crystal & case & theory & remark & result \\
\hline
V_O with added S near the a-SiO2/a-InGaZnO4 interface & 6.4 Å into the a-InGaZnO4 from interface 1 & HSE06 & one site in one model; one charge is only metastable; the glass itself may hold the carrier; includes a wider rearrangement of the stack; this method missed its lab check & ε(+2/+1) − E_VBM, a-InGaZnO4 2.96 eV \\
N on O's site near the interface of amorphous Al2O3 on amorphous InGaZnO4 & 2.7 Å into the amorphous InGaZnO4 from interface 2, at a site bonded to 1 Ga + 2 In + 1 Zn & TASK & one site in one model; a metastable level in HSE06; includes a wider rearrangement of the stack; the same calculation in HSE06 missed its lab check & ε(+2/+1) − E_VBM, a-InGaZnO4 1.33 eV; ε(+1/0) − E_VBM, a-InGaZnO4 1.13 eV \\
Zn_Hf near the a-HfO2/a-InGaZnO4 interface & within a-HfO2, 2.6 Å beyond interface 2, first shell of 6 O & r²SCAN & one site in one model; a metastable level in HSE06; the glass itself may hold the carrier; includes a wider rearrangement of the stack; involves a charge at which the stack's own anions bond to each other; not converged with the cell's size; the same calculation in HSE06 missed its lab check & ε(+1/0) − E_VBM, a-InGaZnO4 0.87 eV \\